Compound; System; Method; Remark; Result
wurtzite AlN; defect pair of a substitutional C impurity at the N site and a substitutional Li impurity at the Al site (C_{N}–Li_{Al}), charge -2, spin 1/2, about C3v symmetry, nucleus: Al with 1 C at 1.89 Å and 3 N at 1.89 to 1.94 Å, 1.89 Å from the atom with the most spin, mean of 3 alike; PBEsol on HSE06 geometries; the isotropic part lacks core polarization; "²⁷Al Fermi contact coupling A_iso -28.3 MHz; axial part b of the aluminum-27 hyperfine interaction (A∥ = A_iso + 2b) 1.67 MHz"
wurtzite-structure Al0.75Sc0.25N containing 2.08 at.% calcium and 2.08 at.% silicon relative to total cations; zero stress, one Al34Sc12SiCaN48 special quasirandom structure (SQS); HSE06 on r2SCAN+rVV10 geometries; this method missed its lab check; theoretical band gap Eg (counting any defect levels) 4.7 eV